Within r2SCAN+rVV10, one Cu adatom on free-standing graphene with a V2(H)4 divacancy, i.e. one H bonded to each of the 4 rim atoms (as-landed position, N_sheet = 74 with PBC) is found to have an adatom-side work function of 4.20 eV.
An isolated 1.84 nm thick (110) slab of tetragonal CuAl2 intermetallic in I4/mcm (atomic layers: 17, termination: Al on both faces, as-cut spacing to next Al layer: 1.35 Å, adsorbate: ordered H on top face, coverage: 4.9 atoms/nm²) was studied in DFT-r2SCAN (remark: this method missed its lab check on elements' work functions), where its average work function of the top and bottom surfaces equals 4.37 eV.
Within rev-vdW-DF2, N(CH3)2-covered Si-terminated CoSi2(111) (slab area 1.12 × 10⁻¹⁴ cm² per cell) (remark: the surface itself rearranges; the thin slab's top layer has slid) is found to have a work function of the adsorbate-covered surface at 6.3 per nm² of 3.48 eV and an average Bader charge per adsorbate at a coverage of 6.3 nm⁻² of -0.75 e.
an adlayer of atomic I on Al-terminated Al3Ti(110) (1.4 nm² cell) was studied in rev-vdW-DF2 (remark: the surface itself rearranges), where its work function of the adsorbate-covered surface at 8.6 per nm² equals 5.08 eV and its average Bader charge per adsorbate at a coverage of 8.6 nm⁻² equals -0.63 e.
Within r2SCAN+rVV10, an Rh(110) substrate with a pseudomorphic Re coating (2 ML thick) (remark: the slab's magnetism may be an artefact) is found to have a surface work function of 4.75 eV, a nearest-neighbor distance from the first layer to substrate Rh of 2.64 Å, a QTAIM (Bader) charge per atom of the first layer of 0.27 e, an abs(ms) per atom in the topmost layer, Hirshfeld partitioning of 0.01 μB and a top-layer εd relative to EF of -0.86 eV.
Within r2SCAN+rVV10, initially bare Ir(111), after adsorbing 1.3 Cl per nm² (0.76 nm² cell) (remark: this method missed its lab check on level shifts) is found to have a surface work function of 5.38 eV and a Φ(modified) − Φ(unmodified) of -0.26 eV.
CH3C-covered Si-terminated Mo3Si(110) (slab area 1.35 × 10⁻¹⁴ cm² per cell) was studied in rev-vdW-DF2, where its work function of the adsorbate-covered surface at 0.7 per nm² equals 4.57 eV, its average Bader charge per adsorbate at a coverage of 0.7 nm⁻² equals -1.11 e, its work function of the adsorbate-covered surface at 3.0 per nm² equals 4.26 eV, its average Bader charge per adsorbate at a coverage of 3.0 nm⁻² equals -1.12 e, its work function of the adsorbate-covered surface at 4.4 per nm² equals 4.13 eV and its average Bader charge per adsorbate at a coverage of 4.4 nm⁻² equals -1.18 e.
Within rev-vdW-DF2, single ruthenium adatom on suspended monolayer NbS2 (1H polytype) without defects (as-landed position, N_sheet = 48 with PBC) is found to have an adatom-side work function of 5.93 eV.